First-principles data

formula & functional & remark & adsorption energy from the free atom (negative if bound) [eV] \\
\hline
Ag/Cu(110) (single adatom, 1.5% biaxial tensile strain) & r²SCAN+rVV10 & this method missed its lab check on metal adatoms & -3.124 \\